DFT results

| Crystal | Symmetry | Theory | Remark | Relative energy vs. I-4m2 ordering [meV per atom] |
|---|---|---|---|---|
| MgCd2Zn2O5 | C2 | HSE06 hybrid DFT | doubtful: it includes the strain energy of another functional's geometry | -2.439 |